First-principles data

Calculations on Nb1 Se5 Ta1 (space group Cm, no. 8) with HSE06@PBE yield a calculated band gap of 1.0 eV.
With GGA-PBEsol, we obtain for ordered K$_{1.5}$Na$_{1.5}$Au$_3$As$_2$ (space group Cm, no. 8) (remark: doubtful: the gap is so narrow that the bands may be inverted) a conduction-band effective mass of 0.13 m_e.
With GGA-PBEsol, we obtain for spinel ZnNi$_2$O$_4$ a ΔH$_f$ of -1.2 eV atom⁻¹.
With GGA-PBE, we obtain for a two-dimensional crystal of Se1 Te1 Zr1 a vacuum work function of 4.9 eV.